Compound & Space group & Theory & Result \\
\hline
AsTaO4 & I4_1/a & GGA-PBEsol & lowest zone-centre optic mode frequency (negative when imaginary) -148.5 cm⁻¹; ⟨ε_∞⟩ 8.365; isotropically averaged refractive index n(λ → ∞) 2.892; double refraction (n_e − n_o) -0.329 \\
Zr2Pt2PbSi & R3m & PET-OMat-S (machine-learned potential) & lowest zone-centre optic mode frequency (negative when imaginary) 72.26 cm⁻¹ \\